Calculated properties

[LC-ωPBE-D3(BJ)/SMD//B3LYP-D4] aqueous cleavage of the Zn-O bond of Zn(OH)(H2O)2-OZn(OH)(H2O)2 (a cluster model of an oxide of In, Ga, Zn or Sn, such as IGZO or ITO) by acetic acid, 3 further explicit waters, etchant at 1 mol/L, a path on which the metal first binds the new group (remark: this method missed its lab check; the change with temperature is unreliable; the metal has fewer neighbors than in many solids, so may react far more easily than its film; the metal may hold too few waters; ωB97M-V's barriers on metals are below measured ones; forms with a further bridge, which can be much lower, were left out): log10 of the Eyring rate per bond in s⁻¹ (80 °C, 1 mol/L of etchant) = 8.8
[ωB97M-V/C-PCM//B3LYP-D4] aqueous reaction in which H₂O₂ combined with HF oxidizes the silicon–silicon bond of Si(SiH₃)₂(OH)-SiH₃ (a molecular model of silicon), 3 further explicit waters, etchant at 1 mol/L, its parts already together, one-step oxidation (remark: this method missed its lab check; the change with temperature is unreliable): log10 of the Eyring rate per bond in s⁻¹ (80 °C, 1 mol/L of preassociated etchant) = -4.9
[DLPNO-CCSD(T)/CBS//B3LYP-D4 plus ωB97M-V/SMD solvation] Si–H bond cleavage in SiH(SiH₃)₂-H (Si cluster model) by H2O in aqueous solution, 1 further explicit water, in pure water, direct path with no adduct (remark: this method missed its lab check; the change with temperature is unreliable): log10 of the Eyring rate per bond in s⁻¹ (80 °C, in pure water) = -14.5, log10 of the Eyring rate per bond in s⁻¹ (160 °C, in pure water) = -10.9
[PBE0-D3(BJ)/SMD//B3LYP-D4] the aqueous cleavage of the In-N bond of [In(OH)3-NH2]⁻ (a cluster model of InN in an alkali) by acid hydrolysis with H3O⁺, 3 further explicit waters, etchant at 1 mol/L, hydrolysis (remark: this method missed its lab check; the change with temperature is unreliable; the metal has fewer neighbors than in many solids, so may react far more easily than its film; the metal may hold too few waters; ωB97M-V's barriers on metals are below measured ones): log10 of the Eyring rate per bond in s⁻¹ (80 °C, 1 mol/L of etchant) = 6.8, log10 of the Eyring rate per bond in s⁻¹ (160 °C, 1 mol/L of etchant) = 8.0
[PBE0-D3(BJ)/SMD//B3LYP-D4] aqueous reaction Si(NHSiH₃)₂(NH₂)-NHSiH₃ + HF + H₃O⁺ (Si–N cleavage, silicon nitride cluster model), 3 further explicit waters, etchant at 1 mol/L, its parts already together, associative path (remark: this method missed its lab check; the change with temperature is unreliable; probably overstates the barrier, as another protonated group would leave first; ωB97M-V's Si-N barriers are far below those from measured etch rates): log10 of the Eyring rate per bond in s⁻¹ (80 °C, 1 mol/L of preassociated etchant) = 8.1
[LC-ωPBE-D3(BJ)/SMD//B3LYP-D4] breaking of the Ge-Si bond in a cluster model of SiGe, Ge(GeH₃)₂(OH)-SiH₃, on reaction with HF₂⁻ in the aqueous phase, 3 further explicit waters, etchant at 1 mol/L, direct path with no adduct (remark: this method missed its lab check; the change with temperature is unreliable; ωB97M-V's barriers for Ge and SiGe are far above those from measured etch rates): log10 of the Eyring rate per bond in s⁻¹ (80 °C, 1 mol/L of etchant) = -12.6
[ωB97M-V/C-PCM//B3LYP-D4] hydrolysis of the Ge–H bond in the germanium cluster model Ge(GeH₃)₂(OH)–H in aqueous solution, 3 further explicit waters, in pure water, direct path with no adduct (remark: this method missed its lab check; the change with temperature is unreliable; ωB97M-V's barriers for Ge and SiGe are far above those from measured etch rates): log10 of the Eyring rate per bond in s⁻¹ (80 °C, in pure water) = -14.5, log10 of the Eyring rate per bond in s⁻¹ (160 °C, in pure water) = -11.0
[ωB97M-V/C-PCM//B3LYP-D4] oxidation of the Ge–H bond in the SiGe cluster model Ge(SiH₃)F₂–H by HO₂⁻ in water, 3 further explicit waters, etchant at 1 mol/L, multistep oxidation (remark: this method missed its lab check; the change with temperature is unreliable; probably too high, as this functional overestimates saddles with a long O-O bond; ωB97M-V's barriers for Ge and SiGe are far above those from measured etch rates): log10 of the Eyring rate per bond in s⁻¹ (80 °C, 1 mol/L of etchant) = -5.8
[LC-ωPBE-D3(BJ)/SMD//B3LYP-D4] the aqueous cleavage of the In-Sb bond of In(OH)2(H2O)-SbH2 (a cluster model of InSb) by HBr, 3 further explicit waters, etchant at 1 mol/L, its parts already together, direct path with no adduct (remark: this method missed its lab check; the change with temperature is unreliable; a lower path may exist; the metal has fewer neighbors than in many solids, so may react far more easily than its film; the metal may hold too few waters; ωB97M-V's barriers on metals are below measured ones): log10 of the Eyring rate per bond in s⁻¹ (80 °C, 1 mol/L of preassociated etchant) = -7.0
[PBE0-D3(BJ)/SMD//B3LYP-D4] aqueous cleavage of the Si-O bond of Si(OSi(OH)3)F2-OSi(OH)3 (a cluster model of SiO2) by H3PO4, 3 further explicit waters, etchant at 1 mol/L, associative path (remark: this method missed its lab check; the change with temperature is unreliable): log10 of the Eyring rate per bond in s⁻¹ (80 °C, 1 mol/L of etchant) = 4.8, log10 of the Eyring rate per bond in s⁻¹ (160 °C, 1 mol/L of etchant) = 4.2
[PBE0-D3(BJ)/SMD//B3LYP-D4] attack of H₂O₂ on the oxidized tin nitride surface model Sn(OH)₃-NHSn(OH)₃ in water that cleaves Sn–N and leaves O–O intact, 3 further explicit waters, etchant at 1 mol/L, a path on which the metal first binds the new group (remark: this method missed its lab check; the change with temperature is unreliable; a lower path may exist; the metal has fewer neighbors than in many solids, so may react far more easily than its film; the metal may hold too few waters; ωB97M-V's barriers on metals are below measured ones; forms with a further bridge, which can be much lower, were left out): log10 of the Eyring rate per bond in s⁻¹ (80 °C, 1 mol/L of etchant) = -2.7
[PBE0-D3(BJ)/SMD//B3LYP-D4] Si–N bond-breaking reaction between H₃PO₄ and Si(NH₂)₂F-NHSiH₃ (silicon nitride in the cluster approximation) under aqueous conditions, 4 further explicit waters, etchant at 1 mol/L, associative path (remark: this method missed its lab check; the change with temperature is unreliable; probably overstates the barrier, as another protonated group would leave first; ωB97M-V's Si-N barriers are far below those from measured etch rates): log10 of the Eyring rate per bond in s⁻¹ (80 °C, 1 mol/L of etchant) = 7.3, log10 of the Eyring rate per bond in s⁻¹ (160 °C, 1 mol/L of etchant) = 8.5
[DLPNO-CCSD(T)/CBS//B3LYP-D4 plus ωB97M-V/SMD solvation] reaction of H₃PO₄(aq) with the low-k SiOCH model cluster Si(CH₃)(OH)₂-OSiH₃ that cleaves the Si–O bond, 3 further explicit waters, etchant at 1 mol/L, associative path (remark: this method missed its lab check; the change with temperature is unreliable): log10 of the Eyring rate per bond in s⁻¹ (80 °C, 1 mol/L of etchant) = -3.1, log10 of the Eyring rate per bond in s⁻¹ (160 °C, 1 mol/L of etchant) = -2.1
[LC-ωPBE-D3(BJ)/SMD//B3LYP-D4] aqueous-phase silicon–oxygen bond cleavage by HF with participation of H₃O⁺ in hydrogen silsesquioxane modeled as the SiH₂(OH)–OSiH₃ cluster, 3 further explicit waters, etchant at 1 mol/L, its parts already together, associative path (remark: this method missed its lab check; the change with temperature is unreliable): log10 of the Eyring rate per bond in s⁻¹ (80 °C, 1 mol/L of preassociated etchant) = 2.3
[PBE0-D3(BJ)/SMD//B3LYP-D4] aqueous-phase reaction of F⁻ with the tin silicate model cluster Si(OH)₃–OSn(OH)₃ that breaks the Si–O bond, 3 further explicit waters, etchant at 1 mol/L, associative path (remark: this method missed its lab check; the change with temperature is unreliable; the metal has fewer neighbors than in many solids, so may react far more easily than its film; the metal may hold too few waters; forms with a further bridge, which can be much lower, were left out): log10 of the Eyring rate per bond in s⁻¹ (80 °C, 1 mol/L of etchant) = 3.6
[ωB97M-V/C-PCM//B3LYP-D4] the aqueous oxidation of the Si-H bond of Si(OH)3-H by H2O2, 3 further explicit waters, etchant at 1 mol/L, multistep oxidation (remark: this method missed its lab check; the change with temperature is unreliable): log10 of the Eyring rate per bond in s⁻¹ (80 °C, 1 mol/L of etchant) = -8.1
[r2SCAN-D4/SMD//B3LYP-D4] oxidative attack of H₂O₂ on the Si–Si bond of the SiGe model cluster SiH₂(OH)-Si(SiH₃)(GeH₃)₂ in aqueous solution, 3 further explicit waters, etchant at 1 mol/L, multistep oxidation (remark: this method missed its lab check; the change with temperature is unreliable): log10 of the Eyring rate per bond in s⁻¹ (80 °C, 1 mol/L of etchant) = 1.9
[ωB97M-V/C-PCM//B3LYP-D4] Si–H bond cleavage in SiF₃-H by OH⁻ in aqueous solution, 3 further explicit waters, etchant at 1 mol/L, associative path (remark: this method missed its lab check; the change with temperature is unreliable): log10 of the Eyring rate per bond in s⁻¹ (80 °C, 1 mol/L of etchant) = -3.7
[LC-ωPBE-D3(BJ)/SMD//B3LYP-D4] Si–O scission (cluster: Si(OSiH₃)(CH₃)₂-OSiH₃, model for: low-k OSG, etchant: aq. HF₂⁻), 3 further explicit waters, etchant at 1 mol/L, associative path (remark: this method missed its lab check; the change with temperature is unreliable): log10 of the Eyring rate per bond in s⁻¹ (80 °C, 1 mol/L of etchant) = -1.8
[PBE0-D3(BJ)/SMD//B3LYP-D4] the aqueous cleavage of the Si-N bond of Si(OH)3-NHSiH3 (a cluster model of silicon nitride) by HF with H3O⁺, 3 further explicit waters, etchant at 1 mol/L, its parts already together, associative path (remark: this method missed its lab check; the change with temperature is unreliable; ωB97M-V's Si-N barriers are far below those from measured etch rates): log10 of the Eyring rate per bond in s⁻¹ (80 °C, 1 mol/L of preassociated etchant) = 6.6
[LC-ωPBE-D3(BJ)/SMD//B3LYP-D4] reaction SiH₂(SiH₃)-SiH₃ + OH⁻ (Si-Si cleavage, aqueous, Si cluster model), 3 further explicit waters, etchant at 1 mol/L, associative path (remark: this method missed its lab check; the change with temperature is unreliable): log10 of the Eyring rate per bond in s⁻¹ (80 °C, 1 mol/L of etchant) = 0.8
[LC-ωPBE-D3(BJ)/SMD//B3LYP-D4] the aqueous cleavage of the Si-O bond of SiF3-OSiH3 (a cluster model of SiO2) by F⁻ with NH4⁺, 3 further explicit waters, etchant at 1 mol/L, its parts already together, associative path (remark: this method missed its lab check; the change with temperature is unreliable): log10 of the Eyring rate per bond in s⁻¹ (80 °C, 1 mol/L of preassociated etchant) = 6.3
[r2SCAN-D4/SMD//B3LYP-D4] the aqueous cleavage of the Si-N bond of Si(OH)3-NH2 (a cluster model of silicon nitride) by H2F3⁻, 3 further explicit waters, etchant at 1 mol/L, associative path (remark: this method missed its lab check; the change with temperature is unreliable; ωB97M-V's Si-N barriers are far below those from measured etch rates): log10 of the Eyring rate per bond in s⁻¹ (80 °C, 1 mol/L of etchant) = 9.5
[LC-ωPBE-D3(BJ)/SMD//B3LYP-D4] the aqueous cleavage of the Si-O bond of SiF3-OPO(OH)2 (a cluster model of phosphosilicate glass) by water (helped by H3PO4), 3 further explicit waters, etchant at 1 mol/L, associative path (remark: this method missed its lab check; the change with temperature is unreliable): log10 of the Eyring rate per bond in s⁻¹ (80 °C, 1 mol/L of etchant) = 8.5, log10 of the Eyring rate per bond in s⁻¹ (160 °C, 1 mol/L of etchant) = 9.1
[PBE0-D3(BJ)/SMD//B3LYP-D4] aqueous reaction in which water splits the Si-O bond of the Zr-silicate cluster Si(OH)₃-OZr(OH)₃, 3 further explicit waters, in pure water, associative path (remark: this method missed its lab check; the change with temperature is unreliable; the metal has fewer neighbors than in many solids, so may react far more easily than its film; the metal may hold too few waters; forms with a further bridge, which can be much lower, were left out): log10 of the Eyring rate per bond in s⁻¹ (80 °C, in pure water) = 0.9, log10 of the Eyring rate per bond in s⁻¹ (160 °C, in pure water) = 2.8
[LC-ωPBE-D3(BJ)/SMD//B3LYP-D4] the aqueous cleavage of the Ge-Ge bond of GeF3-GeH3 (a cluster model of germanium) by HF2⁻, 3 further explicit waters, etchant at 1 mol/L, associative path (remark: this method missed its lab check; the change with temperature is unreliable; B3LYP-D4 and ωB97M-V disagree, so the saddle may be misplaced; ωB97M-V's barriers for Ge and SiGe are far above those from measured etch rates): log10 of the Eyring rate per bond in s⁻¹ (80 °C, 1 mol/L of etchant) = -10.5
[ωB97M-V/C-PCM//B3LYP-D4] aqueous cleavage of the Si-Si bond of SiH(OH)-SiH2 in the ring SiH(OH)(SiH2)4 (a cluster model of amorphous silicon) by F⁻, 3 further explicit waters, etchant at 1 mol/L, associative path (remark: this method missed its lab check; the change with temperature is unreliable): log10 of the Eyring rate per bond in s⁻¹ (80 °C, 1 mol/L of etchant) = 6.5
[LC-ωPBE-D3(BJ)/SMD//B3LYP-D4] aqueous cleavage of the Si-C bond of SiF-CH2 at a corner of the cage Si4(CH2)6, whose other corners bear H (a cluster model of SiC) by HF, 3 further explicit waters, etchant at 1 mol/L, associative path (remark: this method missed its lab check; the change with temperature is unreliable): log10 of the Eyring rate per bond in s⁻¹ (80 °C, 1 mol/L of etchant) = -16.0
[PBE0-D3(BJ)/SMD//B3LYP-D4] reaction SiH₂(SiH₃)-SiH₃ + HF₂⁻ (Si-Si cleavage, aqueous, Si cluster model), 3 further explicit waters, etchant at 1 mol/L, associative path (remark: this method missed its lab check; the change with temperature is unreliable; rough, as its top isn't a saddle): log10 of the Eyring rate per bond in s⁻¹ (80 °C, 1 mol/L of etchant) = -5.7
[LC-ωPBE-D3(BJ)/SMD//B3LYP-D4] Si–Br bond cleavage in SiH₃-Br by HF₂⁻ in aqueous solution, 3 further explicit waters, etchant at 1 mol/L, associative path (remark: this method missed its lab check; the change with temperature is unreliable; rough, as its top isn't a saddle): log10 of the Eyring rate per bond in s⁻¹ (80 °C, 1 mol/L of etchant) = 7.4
[r2SCAN-D4/SMD//B3LYP-D4] Ge–Si hydrolysis (cluster: GeH₂(SiH₃)-SiH₃, model for: SiGe, reagent and solvent: water), 3 further explicit waters, in pure water, direct path with no adduct (remark: this method missed its lab check; the change with temperature is unreliable; ωB97M-V's barriers for Ge and SiGe are far above those from measured etch rates): log10 of the Eyring rate per bond in s⁻¹ (80 °C, in pure water) = -17.4, log10 of the Eyring rate per bond in s⁻¹ (160 °C, in pure water) = -13.0
[PBE0-D3(BJ)/SMD//B3LYP-D4] breaking of the Si-N bond by HF₂⁻(aq) in SiN_x modeled as the cluster SiF₃-NH₂, 3 further explicit waters, etchant at 1 mol/L, associative path (remark: this method missed its lab check; the change with temperature is unreliable; another path, with a much lower barrier, may be taken instead; ωB97M-V's Si-N barriers are far below those from measured etch rates): log10 of the Eyring rate per bond in s⁻¹ (80 °C, 1 mol/L of etchant) = 6.0